Relaxed structures from a DFT study of a Si dangling bond (backed by three N) near the interface of Si3N4 on GaN(1-100)

They can include metastable forms and reference structures, such as a clean host or a free molecule. Learned potentials proposed many of the starting structures, and made any amorphous part.

A periodic cell (Ga80H17N150Si50, charge +1), relaxed in HSE06:
297
Lattice="12.7344 0 0 0 10.3688 0 -0.7444 -0.0573 24.4299" pbc="T T T"
H 7.744 9.907 0.021
Ga 4.708 2.42 0.473
Ga 10.97 2.446 0.542
Ga 7.808 2.586 0.475
N 4.585 4.47 0.516
Ga 1.497 2.523 0.647
N 1.34 4.571 0.647
N 1.464 9.623 0.584
N 10.865 4.46 0.735
N 7.722 4.597 0.714
N 10.882 9.694 0.71
Ga 1.318 7.701 0.9
Ga 10.869 7.726 0.945
N 4.761 9.687 0.863
Ga 7.743 7.713 1.03
Ga 4.583 7.753 0.965
N 7.794 9.652 1.004
N 9.365 1.949 1.548
N 12.578 1.922 1.55
Ga 12.58 10.337 1.524
N 3.116 1.929 1.599
N 6.276 1.99 1.593
Ga 2.976 5.133 1.573
Ga 3.053 10.339 1.638
Ga 6.129 5.123 1.699
Ga 9.319 5.132 1.746
Ga 12.491 5.142 1.67
Ga 9.385 0.012 1.754
Ga 6.241 0.054 1.811
N 2.937 7.084 1.755
N 12.461 7.102 1.834
N 6.127 7.056 1.867
N 9.326 7.07 1.897
Ga 12.544 2.539 3.435
Ga 3.037 2.555 3.449
N 2.986 4.509 3.433
N 12.549 9.714 3.419
Ga 6.197 2.567 3.472
Ga 9.357 2.551 3.456
N 6.143 4.504 3.516
N 9.326 4.49 3.549
N 12.514 4.491 3.493
N 2.991 9.695 3.47
Ga 2.953 7.73 3.576
Ga 6.144 7.746 3.647
Ga 12.504 7.753 3.615
N 6.181 9.709 3.597
N 9.374 9.71 3.563
Ga 9.338 7.746 3.668
N 1.415 1.927 4.37
N 4.603 1.925 4.413
N 7.778 1.926 4.417
N 10.958 1.921 4.39
Ga 1.386 5.134 4.403
Ga 4.547 5.148 4.435
Ga 1.393 10.342 4.386
Ga 4.563 10.343 4.448
Ga 10.984 10.341 4.428
Ga 7.734 5.147 4.467
Ga 10.934 5.135 4.457
N 1.37 7.091 4.483
N 4.534 7.101 4.502
N 7.733 7.098 4.536
N 10.932 7.091 4.534
Ga 7.778 10.347 4.481
Ga 1.391 2.55 6.238
N 1.38 9.693 6.23
Ga 10.942 2.545 6.26
Ga 4.576 2.561 6.266
Ga 7.756 2.557 6.276
N 1.384 4.503 6.251
N 4.554 4.512 6.273
N 7.728 4.505 6.293
N 10.919 4.494 6.291
Ga 1.369 7.732 6.306
Ga 4.543 7.744 6.326
Ga 10.918 7.73 6.346
N 4.547 9.7 6.273
N 7.756 9.694 6.292
N 10.958 9.689 6.265
Ga 7.728 7.74 6.351
N -0.193 1.908 7.189
N 2.976 1.924 7.187
N 6.16 1.931 7.211
N 9.352 1.913 7.195
Ga -0.211 5.124 7.195
Ga 2.965 5.144 7.205
Ga 6.14 5.149 7.223
Ga 9.318 5.13 7.223
N -0.217 7.08 7.221
N 2.953 7.097 7.225
N 6.13 7.103 7.246
N 9.316 7.084 7.245
Ga -0.19 10.323 7.191
Ga 2.952 10.337 7.181
Ga 6.15 10.344 7.169
Ga 9.359 10.327 7.177
Ga -0.201 2.522 9.05
Ga 2.973 2.57 9.034
N -0.22 4.474 9.033
Ga -0.249 7.712 9.042
Ga 2.944 7.743 9.046
N -0.19 9.669 9.027
N 2.951 9.699 9.013
N 6.142 9.712 8.98
N 9.336 9.668 8.987
Ga 9.339 2.539 9.05
Ga 6.156 2.579 9.067
N 2.973 4.519 9.052
N 6.136 4.522 9.062
N 9.284 4.487 9.062
Ga 9.28 7.713 9.076
Ga 6.125 7.756 9.075
Ga 4.557 0.018 9.874
Ga 10.899 5.081 9.947
N 10.884 7.034 9.937
N 1.343 7.08 9.946
Ga 7.747 10.337 9.873
Ga 10.926 10.276 9.91
N 1.408 1.896 9.993
N 7.754 1.932 10
N 10.938 1.863 9.974
N 4.545 1.977 10.009
Ga 1.366 5.119 9.959
Ga 7.7 5.14 10.04
Ga 4.565 5.161 10.009
N 4.525 7.113 9.982
N 7.686 7.092 10.036
Ga 1.387 10.31 9.991
N 7.737 9.67 11.641
N 4.595 9.764 11.649
Ga 1.275 7.724 11.744
N 10.927 9.574 11.693
Ga 10.947 2.444 11.829
Ga 1.434 2.512 11.832
N 10.873 4.386 11.754
N 1.381 4.456 11.786
Ga 10.812 7.632 11.754
Ga 4.466 7.808 11.777
Ga 7.776 2.578 11.86
Ga 4.548 2.654 11.867
N 7.636 4.532 11.909
N 4.585 4.602 11.88
Ga 7.631 7.747 11.888
N 1.412 9.681 11.857
Ga 6.207 0.03 12.549
N -0.323 6.951 12.627
Ga 9.337 10.13 12.62
N 6.152 1.951 12.651
Ga -0.263 4.952 12.699
N 2.831 7.089 12.701
Ga -0.251 10.237 12.747
N 9.355 1.717 12.805
N -0.122 1.845 12.754
Ga 9.307 4.941 12.791
Ga 2.92 5.155 12.753
N 9.249 6.927 12.757
Ga 3.114 10.319 12.763
N 5.978 7.354 12.934
N 3.009 1.916 12.978
Ga 6.093 5.281 13.025
H 6.143 2.132 13.655
N 3.811 9.15 14.149
H 11.946 9.881 14.144
Si 2.636 7.967 14.218
N 8.933 9.184 14.205
N -0.374 4.043 14.347
Si -0.332 7.415 14.287
Si 5.424 8.532 14.342
N 9.261 3.856 14.381
N 3.138 4.34 14.411
Si 9.251 7.528 14.425
N 6.342 9.946 14.38
Si 9.549 2.169 14.524
Si -0.147 2.385 14.45
Si 2.878 2.657 14.63
N 1.025 8.441 14.611
N 5.981 4.974 14.987
N 10.85 7.507 14.952
N 11.138 1.767 15.136
Si 7.847 10.009 15.193
N 1.363 2.17 15.384
N 0.238 6.287 15.423
H 11.155 0.838 15.538
Si 4.439 4.408 15.516
N 8.393 6.299 15.462
N 8.55 1.194 15.663
N 2.824 7.126 15.681
N 5.535 7.54 15.739
N 4.245 2.639 15.79
Si -0.416 4.825 15.84
Si 9.14 4.664 15.855
H 10.906 7.279 15.936
Si 6.736 6.279 15.986
Si 1.226 7.443 16.085
H 7.292 3.498 16.46
N 10.728 4.862 16.528
N 7.664 8.999 16.546
H 6.699 8.693 16.633
Si 4.144 7.083 16.662
N 2.131 0.14 16.866
N 8.213 3.535 16.894
N 4.198 5.351 17.005
Si 1.557 1.806 17.123
H 1.543 4.875 17.072
N 0.613 4.495 17.202
Si 8.594 1.855 17.318
Si 4.395 2.242 17.447
N 0.742 8.03 17.565
H 9.822 9.725 17.73
N 6.606 6.212 17.829
Si 0.961 9.735 17.835
N 4.719 0.572 18.003
N 3.8 8.151 17.991
Si 8.424 9.409 17.989
Si 3.333 9.893 18.008
N 11.984 9.96 17.956
N 2.827 2.531 18.117
Si 10.8 5.364 18.131
N 5.598 3.277 18.227
Si 5.359 5.083 18.209
N 0.199 2.034 18.281
N 10.032 2.099 18.312
N 10.825 7.067 18.317
N 7.613 0.574 18.373
Si 12.033 8.219 18.478
Si 11.465 1.067 18.726
Si 0.349 3.756 18.715
N 9.288 5.14 19.008
N 8.297 8.034 19.018
Si 6.05 0.218 19.065
N 11.544 4.245 19.235
N 2.049 9.861 19.207
Si 9.938 3.526 19.428
Si 9.473 6.86 19.417
Si 6.755 7.298 19.358
Si 4.128 7.659 19.596
N 5.673 8.82 19.64
N 5.003 6.083 19.703
Si 2.754 3.019 19.801
N 1.623 4.359 19.81
Si 5.755 2.789 19.912
H 7.514 4.3 19.868
N -0.151 8.363 20.078
N 11.068 0.487 20.386
N 4.306 3.462 20.437
H 2.018 0.959 20.527
N 5.892 1.168 20.515
Si 1.49 8.889 20.483
N 6.95 3.835 20.584
H 5.82 8.981 20.647
N 2.907 7.876 20.76
N 2.076 1.905 20.874
H 12.079 3.348 20.948
N 9.454 2.838 20.952
N 9.977 6.928 21.015
Si 4.878 4.934 21.117
N 6.96 7.196 21.119
H 10.708 6.234 21.192
Si 11.906 9.533 21.172
Si 1.816 5.09 21.392
H 7.395 6.33 21.415
Si 10.637 1.73 21.588
N -0.628 2.569 21.599
N 3.422 5.407 21.829
N 0.752 9.805 21.761
Si 8.03 3.247 21.891
Si 1.002 2.362 22.119
Si 5.884 1.022 22.329
N 1.206 6.46 22.307
Si 9.831 7.851 22.411
H 11.614 3.937 22.46
Si 2.715 7.43 22.481
Si 7.009 8.264 22.543
N 11.025 9.083 22.543
N 1.306 3.979 22.563
N 5.613 4.867 22.701
N 8.564 9.048 22.696
N 5.78 9.577 22.661
N 11.501 4.887 22.84
N 7.125 2.113 22.901
N 8.47 4.627 22.851
N 2.731 9.173 23.086
N 10.157 1.334 23.216
N 4.469 1.245 23.343
Si 1.275 10.1 23.349
Si 0.389 5.229 23.383
Si 4.107 5.315 23.439
Si 9.881 10.035 23.419
N 1.08 1.416 23.524
Si 4.206 9.916 23.545
Si 9.998 5.17 23.572
Si 7.025 5.337 23.559
N 9.93 6.83 23.739
N 3.799 6.945 23.711
N 6.94 7.029 23.719
H 0.064 6.794 24.078

A periodic cell (Ga80H17N150Si50, charge -1), relaxed in HSE06:
297
Lattice="12.7344 0 0 0 10.3688 0 -0.7444 -0.0573 24.4299" pbc="T T T"
H 7.728 9.935 0.091
Ga 4.7 2.492 0.458
Ga 10.982 2.473 0.542
Ga 7.813 2.613 0.48
N 4.593 4.536 0.474
N 1.344 4.62 0.643
N 1.45 9.678 0.616
Ga 1.502 2.575 0.651
N 10.874 4.486 0.741
N 7.725 4.618 0.729
N 10.889 9.722 0.739
Ga 1.319 7.742 0.879
Ga 10.869 7.75 0.94
Ga 4.579 7.791 0.929
N 4.743 9.738 0.896
Ga 7.746 7.738 1.119
N 7.792 9.681 1.074
Ga 12.578 0.007 1.54
Ga 2.99 5.181 1.543
Ga 3.044 0.02 1.649
N 3.119 1.981 1.609
N 6.269 2.027 1.594
N 9.377 1.975 1.56
N 12.586 1.96 1.562
Ga 6.12 5.16 1.677
Ga 9.324 5.155 1.743
Ga 12.498 5.177 1.659
N 2.938 7.129 1.747
Ga 9.395 0.041 1.775
Ga 6.228 0.095 1.833
N 12.466 7.133 1.828
N 6.096 7.09 1.888
N 9.348 7.09 1.933
Ga 3.039 2.595 3.448
Ga 12.548 2.571 3.434
N 2.99 4.548 3.418
N 12.55 9.742 3.433
Ga 6.197 2.6 3.465
Ga 9.362 2.577 3.455
N 6.141 4.536 3.507
N 12.519 4.522 3.487
N 2.989 9.729 3.479
N 9.331 4.514 3.552
Ga 2.955 7.763 3.563
Ga 12.508 7.779 3.607
N 6.175 9.738 3.619
N 9.381 9.735 3.587
Ga 6.129 7.777 3.659
Ga 9.351 7.773 3.69
Ga 1.395 0.002 4.39
Ga 10.991 -0.002 4.438
N 10.964 1.946 4.392
N 1.419 1.956 4.37
N 4.604 1.955 4.413
N 7.779 1.951 4.413
Ga 1.392 5.163 4.389
Ga 4.547 5.176 4.425
Ga 4.557 0.005 4.454
Ga 7.778 0.003 4.485
Ga 7.734 5.172 4.456
Ga 10.94 5.159 4.452
N 1.375 7.119 4.474
N 4.524 7.127 4.508
N 7.731 7.123 4.533
N 10.945 7.112 4.541
Ga 1.395 2.57 6.234
N 1.385 4.522 6.235
N 1.384 9.711 6.229
Ga 4.578 2.581 6.263
Ga 7.758 2.576 6.27
Ga 10.947 2.563 6.258
N 4.554 4.531 6.262
N 7.73 4.522 6.282
N 10.925 4.511 6.284
Ga 10.928 7.747 6.35
Ga 1.375 7.751 6.296
Ga 4.54 7.763 6.327
Ga 7.729 7.757 6.349
N 4.545 9.719 6.274
N 7.758 9.711 6.292
N 10.965 9.706 6.27
Ga 2.954 -0.017 7.184
Ga 6.15 -0.01 7.165
N -0.188 1.923 7.183
N 2.978 1.938 7.179
N 6.163 1.945 7.201
N 9.355 1.926 7.185
Ga -0.206 5.137 7.19
Ga 9.324 5.144 7.213
Ga 2.963 5.158 7.191
Ga 6.141 5.162 7.211
N -0.205 7.092 7.211
N 2.952 7.111 7.219
N 6.13 7.116 7.234
N 9.321 7.097 7.231
Ga -0.182 10.338 7.191
Ga 9.362 10.34 7.174
Ga -0.194 2.527 9.048
Ga 9.344 2.544 9.044
Ga 2.975 2.572 9.03
N -0.216 4.477 9.019
N 2.962 4.52 9.025
N 6.136 4.526 9.041
N 9.294 4.49 9.042
Ga -0.234 7.716 9.035
Ga 2.947 7.748 9.044
N -0.178 9.673 9.016
N 2.956 9.703 9.008
N 6.141 9.714 8.965
N 9.341 9.672 8.975
Ga 6.158 2.584 9.062
Ga 9.288 7.715 9.066
Ga 6.126 7.758 9.068
Ga 4.563 0.015 9.875
Ga 10.904 5.077 9.945
N 10.9 7.03 9.902
N 1.352 7.078 9.94
Ga 7.745 10.339 9.859
Ga 10.935 10.279 9.895
N 1.412 1.893 9.985
N 7.757 1.931 9.98
N 10.944 1.864 9.958
N 4.548 1.971 9.992
Ga 1.366 5.117 9.958
Ga 7.71 5.137 10.019
Ga 4.55 5.159 9.978
N 4.526 7.113 9.968
N 7.691 7.088 10.003
Ga 1.395 10.307 9.995
N 7.73 9.664 11.611
N 4.602 9.761 11.644
N 10.875 4.372 11.741
Ga 10.842 7.621 11.723
N 10.947 9.563 11.659
Ga 10.954 2.433 11.827
Ga 1.439 2.498 11.834
N 1.371 4.441 11.771
N 4.543 4.57 11.812
Ga 1.292 7.709 11.751
Ga 4.473 7.804 11.777
N 1.423 9.666 11.848
Ga 4.542 2.627 11.863
Ga 7.784 2.556 11.856
N 7.643 4.508 11.863
Ga 7.644 7.739 11.866
Ga 6.217 0.007 12.571
N 6.155 1.934 12.645
N -0.305 6.937 12.611
Ga 9.343 10.1 12.578
N -0.118 1.826 12.745
Ga -0.266 4.934 12.707
N 9.286 6.91 12.658
N 2.845 7.065 12.697
Ga -0.244 10.221 12.736
N 9.368 1.675 12.773
Ga 9.296 4.919 12.797
Ga 2.911 5.128 12.754
Ga 3.123 10.294 12.773
Ga 6.055 5.249 12.9
N 5.997 7.338 12.884
N 3.006 1.888 12.965
H 6.151 2.15 13.643
N 3.834 9.113 14.134
N 8.928 9.129 14.125
H 11.945 9.82 14.114
Si 2.658 7.93 14.236
N 9.311 3.774 14.349
N -0.375 4.018 14.347
Si -0.315 7.398 14.279
Si 9.262 7.474 14.34
N 3.076 4.302 14.403
Si 5.447 8.491 14.357
N 6.372 9.901 14.392
Si 9.577 2.096 14.508
Si -0.134 2.361 14.455
Si 2.863 2.62 14.639
N 1.046 8.416 14.612
N 5.878 4.888 14.739
N 10.852 7.474 14.907
N 11.163 1.71 15.117
N 8.381 6.195 15.199
Si 7.899 9.945 15.19
N 1.357 2.122 15.382
N 0.257 6.259 15.395
Si 4.416 4.372 15.476
H 11.191 0.808 15.574
N 8.614 1.115 15.65
N 2.842 7.084 15.69
N 5.569 7.451 15.705
N 4.224 2.604 15.776
Si 9.126 4.605 15.809
Si -0.422 4.815 15.843
Si 6.718 6.057 15.754
H 10.884 7.207 15.882
Si 1.237 7.404 16.096
N 10.716 4.904 16.503
H 6.953 8.356 16.534
N 7.8 8.919 16.529
Si 4.181 7.036 16.681
N 2.134 0.085 16.842
N 8.295 3.452 16.868
N 4.254 5.298 16.994
Si 1.575 1.744 17.131
H 1.549 4.815 17.068
N 0.603 4.474 17.199
Si 8.579 1.786 17.306
Si 4.411 2.191 17.443
H 7.683 4.036 17.43
N 6.892 5.684 17.354
N 0.684 7.984 17.564
Si 0.935 9.702 17.804
N 11.945 9.927 17.929
N 4.7 0.552 18.032
N 3.733 8.098 18.012
Si 3.337 9.832 18.044
N 2.829 2.51 18.104
Si 5.591 4.994 18.065
Si 10.756 5.343 18.134
Si 8.336 9.294 18.07
H 9.771 9.536 18.118
N 5.657 3.157 18.206
N 7.606 0.537 18.343
N 0.19 1.985 18.259
N 10.026 2.02 18.33
N 10.738 7.049 18.377
Si 11.969 8.206 18.498
Si 11.456 1.026 18.723
Si 0.33 3.694 18.694
N 9.263 5.06 19.023
N 8.046 7.844 19.011
Si 6.066 0.233 19.102
N 11.525 4.201 19.196
N 1.98 9.887 19.169
Si 3.068 7.038 19.31
Si 9.936 3.463 19.415
Si 9.315 6.775 19.404
N 5.514 5.947 19.605
N 5.774 9.004 19.629
Si 6.504 7.472 19.728
Si 2.782 2.975 19.796
Si 5.768 2.791 19.902
N 1.534 4.185 19.867
H 7.516 4.349 19.955
N -0.195 8.404 20.093
H 4.938 9.026 20.212
N 11.07 0.502 20.407
N 4.325 3.514 20.382
Si 1.436 9.037 20.513
N 5.876 1.208 20.562
N 7.004 3.757 20.607
N 2.817 8.045 20.776
H -0.602 3.366 20.929
N 2.225 1.877 20.975
N 9.507 2.842 20.994
Si 4.978 4.984 21.015
N 9.797 6.932 21.022
H 10.57 6.28 21.186
Si 11.851 9.536 21.192
Si 1.864 5.1 21.341
H 2.914 1.251 21.367
N 6.836 7.341 21.367
Si 10.701 1.751 21.602
N -0.552 2.588 21.578
H 7.318 6.477 21.567
N 3.486 5.498 21.706
N 0.665 9.848 21.825
Si 8.057 3.235 21.91
Si 1.07 2.403 22.122
N 1.219 6.455 22.294
Si 5.874 1.067 22.352
H 11.63 3.965 22.441
Si 2.678 7.513 22.432
Si 9.722 7.874 22.422
N 10.948 9.072 22.536
N 1.385 4.017 22.586
N 5.636 4.918 22.671
Si 6.928 8.369 22.708
N 11.517 4.902 22.849
N 8.512 9.105 22.812
N 5.75 9.674 22.822
N 7.143 2.121 22.948
N 8.473 4.636 22.872
N 2.704 9.252 23.12
N 10.22 1.351 23.241
N 4.412 1.336 23.332
Si 0.423 5.242 23.352
Si 4.119 5.383 23.353
Si 9.873 10.06 23.445
Si 1.246 10.154 23.377
N 1.108 1.473 23.546
Si 10.002 5.186 23.567
Si 7.025 5.375 23.574
Si 4.173 10.003 23.588
N 9.902 6.845 23.744
N 3.765 6.999 23.667
N 6.925 7.061 23.834
H 0.099 6.895 24.029

A periodic cell (Ga80H18N150Si50), relaxed in r2SCAN:
298
Lattice="12.7344 0 0 0 10.3688 0 -0.7444 -0.0573 24.4299" pbc="T T T"
H 7.731 9.946 0.088
Ga 4.692 2.479 0.472
Ga 10.971 2.472 0.544
Ga 7.806 2.619 0.494
N 4.576 4.515 0.503
Ga 1.486 2.551 0.646
N 1.449 9.645 0.604
N 10.859 4.485 0.747
N 1.325 4.599 0.666
N 7.72 4.621 0.747
N 10.883 9.719 0.733
Ga 1.304 7.722 0.9
N 4.745 9.729 0.889
Ga 4.577 7.783 0.951
Ga 10.861 7.75 0.951
Ga 7.737 7.744 1.131
N 7.788 9.684 1.071
Ga 12.574 10.361 1.539
N 12.574 1.946 1.56
N 3.105 1.961 1.601
N 6.262 2.023 1.598
N 9.368 1.974 1.559
Ga 2.972 5.162 1.567
Ga 3.038 0.002 1.651
Ga 6.113 5.153 1.703
Ga 12.481 5.164 1.682
Ga 9.392 0.04 1.78
Ga 6.223 0.091 1.842
Ga 9.318 5.154 1.766
N 2.931 7.112 1.751
N 12.451 7.121 1.841
N 6.094 7.083 1.898
N 9.34 7.089 1.936
Ga 3.03 2.58 3.449
Ga 12.54 2.559 3.439
N 2.981 4.532 3.43
N 12.545 9.731 3.43
Ga 6.19 2.591 3.475
Ga 9.355 2.57 3.463
N 6.134 4.525 3.522
N 12.507 4.508 3.501
N 2.983 9.715 3.477
N 9.323 4.506 3.565
Ga 2.946 7.751 3.571
Ga 12.499 7.772 3.619
N 6.17 9.729 3.62
N 9.376 9.727 3.586
Ga 6.124 7.769 3.671
Ga 9.344 7.768 3.698
Ga 1.388 -0.009 4.391
Ga 10.986 -0.01 4.441
N 1.412 1.943 4.369
N 4.595 1.943 4.412
N 7.773 1.942 4.415
N 10.956 1.936 4.394
Ga 1.383 5.152 4.4
Ga 4.537 5.166 4.436
Ga 4.55 -0.005 4.457
Ga 7.774 -0.005 4.49
Ga 7.727 5.165 4.469
Ga 10.932 5.15 4.466
N 1.367 7.106 4.478
N 4.516 7.116 4.512
N 7.725 7.114 4.539
N 10.937 7.103 4.547
Ga 1.389 2.561 6.235
N 1.379 4.511 6.241
N 1.378 9.7 6.228
Ga 4.571 2.572 6.265
Ga 7.753 2.568 6.275
Ga 10.941 2.554 6.261
N 4.548 4.52 6.268
N 7.724 4.513 6.29
N 10.918 4.501 6.292
Ga 1.368 7.742 6.301
Ga 4.534 7.755 6.331
N 4.539 9.709 6.275
N 7.754 9.702 6.293
N 10.96 9.696 6.27
Ga 7.724 7.749 6.355
Ga 10.921 7.739 6.356
Ga 6.146 -0.018 7.165
N -0.193 1.912 7.182
N 2.972 1.928 7.179
N 6.157 1.935 7.202
N 9.349 1.916 7.187
Ga -0.212 5.129 7.193
Ga 2.957 5.15 7.196
Ga 9.317 5.136 7.219
Ga 6.135 5.155 7.216
N -0.213 7.082 7.214
N 2.946 7.101 7.219
N 6.124 7.107 7.236
N 9.314 7.087 7.236
Ga -0.187 10.329 7.192
Ga 2.947 10.344 7.183
Ga 9.358 10.333 7.175
Ga -0.199 2.52 9.045
Ga 9.339 2.536 9.045
Ga 2.97 2.566 9.028
N -0.221 4.468 9.021
N 2.96 4.512 9.029
N 6.132 4.519 9.045
N 9.288 4.481 9.047
Ga -0.241 7.71 9.035
Ga 2.941 7.742 9.041
N -0.184 9.665 9.017
N 2.95 9.696 9.007
N 6.139 9.707 8.965
N 9.338 9.663 8.976
Ga 6.154 2.578 9.061
Ga 9.282 7.709 9.068
Ga 6.122 7.753 9.067
Ga 4.559 0.012 9.866
Ga 10.901 5.071 9.942
N 10.893 7.022 9.906
N 1.347 7.07 9.936
Ga 7.743 10.333 9.859
Ga 10.93 10.271 9.896
N 1.407 1.886 9.981
N 7.752 1.924 9.983
N 10.94 1.855 9.957
N 4.544 1.967 9.992
Ga 1.361 5.111 9.954
Ga 7.705 5.132 10.02
Ga 4.548 5.153 9.98
N 4.521 7.106 9.963
N 7.686 7.081 10.006
Ga 1.389 10.302 9.992
N 7.731 9.658 11.614
N 4.601 9.756 11.636
N 10.875 4.365 11.74
Ga 10.832 7.615 11.724
Ga 1.284 7.706 11.74
N 10.942 9.555 11.664
Ga 10.953 2.425 11.819
Ga 1.433 2.495 11.825
N 1.369 4.438 11.768
N 4.546 4.574 11.823
Ga 4.469 7.799 11.763
N 1.417 9.662 11.847
Ga 4.54 2.631 11.857
Ga 7.781 2.556 11.852
N 7.64 4.508 11.869
Ga 7.638 7.733 11.861
Ga 6.214 0.016 12.555
N 6.151 1.939 12.644
N -0.312 6.932 12.608
Ga 9.341 10.096 12.583
N -0.12 1.82 12.743
Ga -0.266 4.929 12.703
Ga 2.904 5.133 12.745
N 9.275 6.907 12.682
N 2.839 7.07 12.696
Ga -0.248 10.215 12.739
N 9.366 1.673 12.772
Ga 9.301 4.918 12.782
Ga 3.121 10.297 12.758
Ga 6.06 5.249 12.916
N 5.991 7.337 12.881
N 3.002 1.885 12.958
H 6.147 2.145 13.646
N 3.832 9.131 14.136
H 11.932 9.844 14.115
Si 2.65 7.955 14.222
N 8.934 9.143 14.152
N 9.314 3.786 14.346
N -0.362 4.01 14.345
Si -0.316 7.396 14.273
Si 5.447 8.502 14.336
N 3.067 4.297 14.393
Si 9.263 7.483 14.36
N 6.366 9.917 14.382
Si 9.577 2.105 14.498
Si -0.136 2.352 14.452
Si 2.857 2.609 14.624
N 1.036 8.43 14.607
N 5.896 4.891 14.776
N 10.856 7.476 14.918
N 11.158 1.717 15.128
Si 7.884 9.969 15.186
N 8.391 6.214 15.271
N 1.357 2.105 15.385
N 0.272 6.254 15.382
Si 4.41 4.362 15.452
H 11.181 0.805 15.568
N 8.598 1.146 15.648
N 2.845 7.122 15.685
N 5.582 7.458 15.683
N 4.226 2.595 15.764
Si 9.148 4.618 15.8
Si -0.4 4.811 15.837
Si 6.727 6.076 15.8
H 10.892 7.235 15.9
Si 1.238 7.408 16.084
N 10.736 4.894 16.5
H 6.912 8.397 16.547
N 7.759 8.963 16.542
Si 4.197 7.045 16.636
N 2.171 0.079 16.867
N 8.278 3.498 16.87
N 4.198 5.298 16.964
Si 1.579 1.738 17.132
H 1.578 4.802 17.052
N 0.624 4.486 17.205
Si 8.586 1.824 17.294
Si 4.407 2.189 17.426
H 7.721 4.08 17.488
N 6.812 5.775 17.45
N 0.706 7.967 17.564
Si 0.975 9.678 17.818
N 11.984 9.93 17.935
N 4.729 0.557 18.026
Si 5.501 5.005 18.038
N 3.856 8.086 18.01
N 2.836 2.511 18.107
Si 10.758 5.36 18.12
Si 8.352 9.34 18.057
H 9.787 9.564 18.064
Si 3.381 9.817 18.057
N 5.64 3.191 18.192
N 0.201 2 18.27
N 10.043 2.043 18.312
N 10.727 7.069 18.341
N 7.628 0.582 18.352
Si 11.983 8.198 18.478
Si 11.471 1.032 18.716
Si 0.331 3.715 18.701
N 9.253 5.081 19.008
H 2.683 6.002 19.006
N 8.062 7.892 19.014
Si 6.092 0.281 19.106
N 11.526 4.23 19.201
N 2.036 9.818 19.192
Si 9.934 3.482 19.401
Si 9.326 6.798 19.393
Si 3.568 7.085 19.41
N 5.205 6.135 19.622
Si 6.528 7.559 19.737
N 5.799 9.084 19.73
Si 2.766 2.973 19.798
Si 5.76 2.823 19.883
N 1.545 4.219 19.881
H 7.489 4.42 19.922
N -0.187 8.351 20.081
N 11.07 0.485 20.398
N 4.313 3.509 20.375
Si 1.464 8.913 20.49
H 5.203 9.192 20.549
N 5.915 1.261 20.556
N 6.917 3.912 20.606
N 2.877 7.908 20.779
H 12.092 3.391 20.936
N 2.162 1.882 20.954
N 9.443 2.843 20.959
N 9.814 6.941 21.011
Si 4.981 4.934 21.085
H 2.728 1.088 21.214
H 10.58 6.276 21.168
Si 11.876 9.517 21.177
Si 1.84 5.055 21.411
N 6.847 7.306 21.359
H 7.377 6.462 21.543
Si 10.653 1.745 21.582
N -0.604 2.593 21.561
N 3.469 5.41 21.754
N 0.711 9.78 21.792
Si 8.024 3.287 21.903
Si 1.014 2.38 22.125
N 1.225 6.441 22.323
Si 5.872 1.091 22.354
Si 9.752 7.877 22.418
H 11.605 3.951 22.459
Si 2.692 7.492 22.474
N 10.976 9.078 22.539
N 1.328 3.982 22.622
N 5.628 4.906 22.722
Si 6.946 8.363 22.703
N 11.496 4.899 22.848
N 8.524 9.103 22.781
N 5.751 9.67 22.779
N 7.126 2.161 22.935
N 8.459 4.668 22.867
N 2.722 9.233 23.1
N 10.191 1.356 23.226
N 4.412 1.332 23.334
Si 0.389 5.242 23.391
Si 4.103 5.353 23.398
Si 1.24 10.114 23.363
Si 9.878 10.061 23.44
N 1.048 1.429 23.53
Si 9.992 5.194 23.579
Si 7.021 5.387 23.604
Si 4.18 9.997 23.583
N 9.909 6.854 23.746
N 3.78 6.977 23.691
N 6.922 7.074 23.839
H 0.067 6.84 24.069
